DFT results

Compound & Space group & Case & Theory & Lattice thermal conductivity along the c axis at 300 K (BTE, r2SCAN+U) [W/m·K] & expt. \\
\hline
SrWO4 & Ia-3d & temperature: 300 & r2SCAN+U & 0.91 & SrWO4 (scheelite, I41/a): thermal conductivity 2.948 W/(m K) (along c) \\
trigonal CuBe2CoO4 & P-3m1, #164 & temperature: 300 & r2SCAN+U & 63.99 & - \\